Calculated properties

[r2SCAN meta-GGA] W6RuPt in Pm-3: 1/α at 30.4 nm (TDDFT) = 15.2 nm, 1/α at 58.4 nm (TDDFT) = 4.5 nm, reflectivity at 30.4 nm (TDDFT) = 0.66 %, reflectivity at 58.4 nm (TDDFT) = 34.8 %
[r2SCAN meta-GGA] NiCrTiS4 in Imma: 1/α at 30.4 nm (TDDFT) = 35.1 nm, 1/α at 58.4 nm (TDDFT) = 10.6 nm, reflectivity at 30.4 nm (TDDFT) = 0.15 %, reflectivity at 58.4 nm (TDDFT) = 19.7 %